r2SCAN predicts that a (1 0 0) slab of Hf2Te (C2/m) (15.1 Å film) has a surface energy of 0.87 J/m². HISS predicts that a (0 0 1) slab of Cu2Li2S4Ti (I-42m) (11.2 Å film) (remark: doubtful: it includes the strain energy of another functional's geometry) has a surface energy of 0.40 J/m². r2SCAN+SOC gives a (1 0 0) slab of AsTiZr (I4/mmm) (3.7 Å film) (remark: doubtful: it includes the strain energy of another functional's geometry) a surface energy of 1.99 J/m². r2SCAN+rVV10 gives a (1 0 0) slab of AgSe2Y (P-421m) (16.6 Å film) (remark: doubtful: it includes the strain energy of another functional's geometry) a surface energy of 0.73 J/m². HSE06 predicts that a (1 0 0) slab of B4Nb2Sc (Immm) (7.8 Å film) (remark: doubtful: it includes the strain energy of another functional's geometry) has a surface energy of 3.62 J/m². PET-OMat-S (machine-learned potential) predicts that a (0 0 1) slab of CaF6Sn (Fm-3m) (4.2 Å film) has a surface energy of 0.33 J/m². r2SCAN+D4 predicts that a (1 0 0) slab of MgS2TeZn2 (Imm2) (6.0 Å film) has a surface energy of 0.51 J/m². r2SCAN predicts that the (10-11) surface of CaZn2Sb2 (P-3m1) (13.6 Å film) has a surface energy of 0.35 J/m². PBEsol gives a (1 1 0) slab of Nowotny–Juza lithium zinc arsenide (16.6 Å film) a surface energy of 0.59 J/m². HSE06 predicts that a (0 1 0) slab of AlV3 (Cmmm) (8.5 Å film) (remark: doubtful: it includes the strain energy of another functional's geometry) has a surface energy of 2.01 J/m². HSE06 predicts that a (1 0 0) slab of Cu2MnPt (I4/mmm) (3.7 Å film) (remark: doubtful: it includes the strain energy of another functional's geometry) has a surface energy of 1.54 J/m². PET-OMat-S (machine-learned potential) predicts that a (0 1 0) slab of AlCa2Si (Amm2) (11.1 Å film) has a surface energy of 0.76 J/m². LDA gives the (100) surface of Cu7GaSi2 (I4/mmm) (7.9 Å film) (remark: doubtful: it includes the strain energy of another functional's geometry) a surface energy of 1.28 J/m². r2SCAN+SOC gives a (1 0 0) slab of AlAu2Ba6 (Fmmm) (11.4 Å film) (remark: doubtful: it includes the strain energy of another functional's geometry) a surface energy of 0.40 J/m². LDA predicts that a (0 1 0) slab of LaO2 (C2/m) (8.2 Å film) (remark: doubtful: it includes the strain energy of another functional's geometry) has a surface energy of 1.18 J/m². r2SCAN gives a (11-20) slab of PSbZr2 (P63/mmc) (3.8 Å film) a surface energy of 1.19 J/m². N12 predicts that a (1 0 1) slab of Pd2Sc3 (P4/mmm) (12.8 Å film) (remark: doubtful: it includes the strain energy of another functional's geometry) has a surface energy of 1.63 J/m². HSE12s gives the (110) surface of CaBi2O4 (Fdd2) (8.2 Å film) (remark: doubtful: it includes the strain energy of another functional's geometry) a surface energy of 0.06 J/m². vdW-DF-cx gives a (10-11) slab of Bi2PSn4 (R-3m) (3.7 Å film) a surface energy of 0.63 J/m². TM gives a (1 0 0) slab of As2Ga4InSb3 (I-4m2) (4.3 Å film) (remark: doubtful: it includes the strain energy of another functional's geometry) a surface energy of 0.49 J/m². HISS predicts that a (1 1 0) slab of FePdRhZn (F-43m) (4.2 Å film) (remark: doubtful: it includes the strain energy of another functional's geometry) has a surface energy of 1.58 J/m². PBEsol gives the (100) surface of MgHg2Se3 (Imm2) (4.3 Å film) a surface energy of 0.24 J/m². PET-OMAD-S (machine-learned potential) predicts that a (0 0 1) slab of CaGa2Ru (Pnma) (8.8 Å film) has a surface energy of 1.20 J/m². PBEsol predicts that a (1 0 0) slab of CuLaS2 (Pnma) (21.5 Å film) has a surface energy of 0.52 J/m².